Computed values

- Ti2Ge3Si (space group C2221), (130) surface, ending in Ti2Ge3Si over Ti2Ge3Si: r²SCAN Δz of surface Ge (positive away from the slab center) 0.01 Å, Δz of surface Ti (positive away from the slab center) -0.15 Å, Δz of surface Si (positive away from the slab center) -0.16 Å
- Ca3MgIn (space group Cmcm), (010) surface, ending in 2 Ca over MgIn: r²SCAN Δz of surface Ca (positive away from the slab center) -0.05 Å
- CsCl-type RhYb, (111)-oriented surface, terminated by half a layer of Rh over Yb: r²SCAN Δz of surface Rh (positive away from the slab center) -0.50 Å
- GeAs₂Se₄ (space group R-3m), (10-17)-oriented surface, terminated by Se over GeAs₂Se₂: r2SCAN+rVV10 Δz of surface Se (positive away from the slab center) -0.16 Å
- GaZn₆Ca₂ (space group P-3m1), (10-10)-oriented surface, terminated by Zn over Ca: r²SCAN Δz of surface Zn (positive away from the slab center) -0.69 Å
- ZnZr₃O (space group Cmcm), (010)-oriented surface, terminated by half a layer of O over Zr: r²SCAN Δz of surface O (positive away from the slab center) -0.29 Å
- PtMn₂Ba₃O₉ (space group R-3m), (10-14)-oriented surface, terminated by half a layer of Mn₂O₂ over 2 O: r2SCAN+U Δz of surface Mn (positive away from the slab center) 0.05 Å, Δz of surface O (positive away from the slab center) 0.43 Å
- VGaO₃ (space group P6₃/mmc), (0001)-oriented surface, terminated by half a layer of GaO over O: r2SCAN+U Δz of surface Ga (positive away from the slab center) -0.06 Å, Δz of surface O (positive away from the slab center) 0.71 Å
- Co₂TiB₄ (space group Immm), (101)-oriented surface, terminated by half a layer of Ti over B: r²SCAN Δz of surface Ti (positive away from the slab center) -0.11 Å
- Cu2V6O15 (space group P-1), (011) surface, ending in 2 O over 2 Cu: r²SCAN Δz of surface O (positive away from the slab center) 0.25 Å
- Al₄CON₂ (space group I-42m), (102)-oriented surface, terminated by Al₄CON₂ over Al₄CON₂: r²SCAN Δz of surface C (positive away from the slab center) 0.16 Å, Δz of surface N (positive away from the slab center) -0.03 Å, Δz of surface O (positive away from the slab center) -0.16 Å
- BaCrP2O7 (space group P-1), (011) surface, ending in O over O and Ba: r2SCAN+U Δz of surface O (positive away from the slab center) -0.09 Å
- ordered CuIn₀.₅Ga₀.₅O₂ (space group P-3m1), (10-10)-oriented surface, terminated by CuO₂ over InGa: r²SCAN Δz of surface Cu (positive away from the slab center) -0.14 Å
- tetragonal scheelite bismuth orthovanadate, (001)-oriented surface, terminated by 2 O over BiV: r²SCAN Δz of surface O (positive away from the slab center) -0.10 Å
- tin(II) sulfate (space group P-1), (001)-oriented surface, terminated by half a layer of O over S: r2SCAN+rVV10 Δz of surface O (positive away from the slab center) -0.52 Å
- BiAgP₂S₆ (space group P-1), (01-1)-oriented surface, terminated by S over S and 2 S: r2SCAN+rVV10 Δz of surface S (positive away from the slab center) -0.01 Å
- defect chalcopyrite cadmium selenogallate (space group I-4), (100)-oriented surface, terminated by Se over Se and CdGa₂: r2SCAN+rVV10 Δz of surface Se (positive away from the slab center) 0.17 Å
- gallium orthotantalate (space group Cmmm), (010)-oriented surface, terminated by O over GaTaO₂: r²SCAN Δz of surface O (positive away from the slab center) 0.01 Å
- ordered Ba₀.₅Sr₀.₅GaSi (space group P-3m1), (10-10)-oriented surface, terminated by half a layer of BaSr over GaSi: r²SCAN Δz of surface Sr (positive away from the slab center) 0.00 Å, Δz of surface Ba (positive away from the slab center) 0.15 Å
- La3CuO2S3 (space group Pnma), (101) surface, ending in S over La and S: r²SCAN Δz of surface S (positive away from the slab center) -0.12 Å
- ZrCaGeO₅ (space group P-1), (10-2)-oriented surface, terminated by O over O and O: r²SCAN Δz of surface O (positive away from the slab center) 0.16 Å
- Hf₄Ca₄O₁₁ (space group Pm), (010)-oriented surface, terminated by half a layer of Ca₂O over 2 O: r²SCAN Δz of surface O (positive away from the slab center) -0.01 Å
- AuIn5Te8 (space group C2), (100) surface, ending in InTe2 over Te: r2SCAN+rVV10 Δz of surface Te (positive away from the slab center) -0.03 Å, Δz of surface In (positive away from the slab center) 0.65 Å
- Fe₅NiO₈ (space group R-3m), (0001)-oriented surface, terminated by half a layer of Ni over Fe: r²SCAN Δz of surface Ni (positive away from the slab center) -0.18 Å
- barium tellurite (space group P2₁/m), (010)-oriented surface, terminated by O over BaTeO: r²SCAN Δz of surface O (positive away from the slab center) -0.33 Å
- NdNaS₂ (space group R-3m), (0001)-oriented surface, terminated by half a layer of Na over S: r²SCAN Δz of surface Na (positive away from the slab center) -0.44 Å
- Zn3TeS2 (space group Cc), (010) surface, ending in ZnTeS over Zn: r²SCAN Δz of surface Te (positive away from the slab center) 0.28 Å, Δz of surface S (positive away from the slab center) 0.03 Å, Δz of surface Zn (positive away from the slab center) -0.55 Å
- As₂TeSe₂ (space group C2/m), (201)-oriented surface, terminated by Se over Se and AsTe: r2SCAN+rVV10 Δz of surface Se (positive away from the slab center) -0.02 Å
- magnesium disulfate (space group P-1), (01-1)-oriented surface, terminated by O over S and O: r²SCAN Δz of surface O (positive away from the slab center) 0.03 Å
- Ba2Ni3O8 (space group C2/m), (110) surface, ending in O over O and Ba: r2SCAN+U Δz of surface O (positive away from the slab center) -0.66 Å
- dicopper oxide (space group Imma), (101)-oriented surface, terminated by half a layer of Cu over Cu₃O₂: r²SCAN Δz of surface Cu (positive away from the slab center) -1.15 Å
- Cr₂EuAs₂ (space group I4/mmm), (103)-oriented surface, terminated by Cr over As: r²SCAN Δz of surface Cr (positive away from the slab center) -0.14 Å